Simulation summary

r2SCAN+rVV10 on rev-vdW-DF2 geometries predicts that an ordered monolayer of the carboxylic acid C13H23F3O2 (R-COOH → RCOO* + H*, R = 12,12,12-trifluorododecyl, H* on a surface anion) on adsorbate-free wurtzite-structure ZnO(10-10) (2.39 × 10¹⁴ molecules/cm², 2 per cell) (remark: not checked against measurements) has a reaction energy per molecule relative to the uncoated surface and gas-phase molecules (negative = favorable) of -3.42 eV.

r2SCAN+rVV10 on rev-vdW-DF2 geometries predicts that an ordered monolayer of the phosphonic acid C11H26NO3P (R-PO(OH)2 → RPO3H* + H*, R = 11-aminoundecyl, H* on a surface anion) on clean rutile SnO2 (110) surface (3.11 × 10¹⁴ molecules/cm², 2 per cell) (remark: not checked against measurements; sensitive to the slab's thickness; a proton has passed between the heads, so the equation gives their average form) has a reaction energy per molecule relative to the uncoated surface and gas-phase molecules (negative = favorable) of -4.65 eV.

BEEF-vdW on rev-vdW-DF2 geometries gives an ordered monolayer of the carboxylic acid C12H22O2 (R-COOH → RCOO* + H*, R = undec-10-enyl, H* on a surface anion) on bare AlN(10-10) surface (2.59 × 10¹⁴ molecules/cm², 2 per cell) (remark: not checked against measurements) a reaction energy per molecule relative to the uncoated surface and gas-phase molecules (negative = favorable) of -4.84 eV.

optB88-vdW on rev-vdW-DF2 geometries predicts that an ordered monolayer of the aminosilane C10H17NSi (O-H* + R-SiMe2(NMe2) → O-SiMe2R* + HNMe2, R = phenyl) on hydroxylated m-HfO2(-111) surface, 2.3 terminal OH groups and 2.3 bridging OH groups per nm² (2.29 × 10¹⁴ molecules/cm², 1 per cell) (remark: not checked against measurements) has a reaction energy per molecule relative to the uncoated surface and gas-phase molecules (negative = favorable) of -1.42 eV.